Calculated properties

r2SCAN predicts that ordered Ga0.5Al0.5As0.5Sb0.5 (P3m1, no. 156) has a lattice constant a of 4.163 Å, a lattice constant c of 6.881 Å, a density of 4.718 g/cm³, a mean distance to the nearest neighbour of 2.514 Å and a mean distance from Sb to its 4 nearest neighbours of 2.618 Å.
PBEsol gives Bi2O2S (I4/mmm) a lattice constant a of 3.819 Å and a lattice constant c of 11.91 Å.
PBEsol predicts that chalcopyrite GaAgSe2 has a lattice constant a of 5.926 Å and a lattice constant c of 11.15 Å. In the lab, it shows a = 5.98 Å (chalcopyrite, 300 K).
r2SCAN predicts that the Mn_Cr defect in CrF3 (R-3c, no. 167) (1 in 8) has a lattice constant a of 4.913 Å, a lattice constant c of 13.32 Å, a mean distance from the doped site to its 6 nearest neighbours of 1.925 Å and a change in volume per atom of 0.923 %.